Simulation summary

When the reaction O-H* + WF6 → O-WF5* + HF on amorphous SiO₂ surface with an OH density of 4.1 nm⁻² (supercell area of 1.45 nm²) is calculated with r2SCAN+rVV10 (remark: one patch of a glass that a learned potential made; the slab has a lower form), the dTS(H–F) of the bond formed in the reaction is 1.39 Å, the dTS(W–O) of the bond formed in the reaction is 2.04 Å, the dTS(O–H) of the bond cleaved in the reaction is 1.03 Å, the dTS(W–F) of the bond cleaved in the reaction is 2.04 Å, the lower limit on the imaginary-mode wavenumber at the TS is 145 cm^-1 and the ΔE_ZPE of the transition state with respect to the isolated reactants is -0.02 eV.